Computed values

[r2SCAN] Mg2O5Sc2 (Pbam, orthorhombic): net magnetization = 0.00 Bohr magnetons per atom
[r2SCAN+D4] Bi16Se3 (R-3m, rhombohedral): net magnetization = 0.00 Bohr magnetons per atom